Calculated properties

LuScCl4Br2 (space group C2) by HSE06+D3(BJ) (remark: doubtful: it includes the strain energy of another functional's geometry) => energy of mixing from ScCl2Br and LuCl2Br in the C2/m structure 1.607 meV/atom